Computed values

Ni15CuZn4 in P4/mmm by r2SCAN meta-GGA → field gradient Vzz (Cu) -0.11 ×10²¹ V/m², field gradient's asymmetry (Cu) 0.00, quadrupole coupling size (Cu) 0.574 MHz, highest NQR line (Cu) 0.287 MHz